First-principles data

Crystal, Space group, Functional, Density of states within about 0.2 eV of the Fermi level [states/eV per atom]
Nb₃Au₂ intermetallic, No. 139, vdW-DF2, 0.712